Simulation summary

crystal & system & method & remark & result \\
\hline
gaseous Mo(C6H6)(CO) & name: (benzene)(carbonyl)molybdenum & CCSD(T)//ωB97X-D3(BJ) & not checked against measurements & ionisation energy (vertical) 6.65 eV; adiabatic ionisation energy 6.54 eV; vertical EA 0.53 eV; EA_ad 0.80 eV; VDE (anion) 0.98 eV \\
gaseous AlCl(NMe2)2 & name: chlorobis(dimethylamido)aluminium & CCSD(T)//ωB97X-D3(BJ) & - & ionisation energy (vertical) 8.31 eV \\
gaseous Hf(NMe2)3(SMe) & name: tris(dimethylamido)(methanethiolato)hafnium & B2GP-PLYP-D3(BJ)//ωB97X-D3(BJ) & not checked against measurements & ionisation energy (vertical) 7.86 eV; adiabatic ionisation energy 7.20 eV \\
gaseous Y(NH2)(OiPr)2 & name: amidodiisopropoxoyttrium & PBE0-D3(BJ)//ωB97X-D3(BJ) & not checked against measurements & ionisation energy (vertical) 8.32 eV; adiabatic ionisation energy 7.78 eV; vertical EA 0.27 eV; EA_ad 0.47 eV; VDE (anion) 0.66 eV \\
gaseous SeMe(OSiMe3) & name: methyl(trimethylsiloxo)selenium & PBE0-D3(BJ)//ωB97X-D3(BJ) & not checked against measurements & ionisation energy (vertical) 8.10 eV; adiabatic ionisation energy 7.57 eV; EA_ad 0.74 eV; VDE (anion) 2.61 eV \\
gaseous GeCl2(NMe2) & name: dichloro(dimethylamido)germanium & CCSD(T)//ωB97X-D3(BJ) & not checked against measurements & ionisation energy (vertical) 8.23 eV; vertical EA 2.18 eV; EA_ad 3.07 eV; VDE (anion) 4.01 eV \\
gaseous Hf(OMe)4(PMe3) & name: tetramethoxo(trimethylphosphine)hafnium & ωB97M-V//ωB97X-D3(BJ) & not checked against measurements & ionisation energy (vertical) 8.60 eV; adiabatic ionisation energy 7.39 eV \\
gaseous LaCp2Br & name: bromobis(cyclopentadienyl)lanthanum & PBE0-D3(BJ)//ωB97X-D3(BJ) & not checked against measurements & ionisation energy (vertical) 8.17 eV; adiabatic ionisation energy 7.91 eV; vertical EA 0.61 eV; EA_ad 0.74 eV; VDE (anion) 0.76 eV \\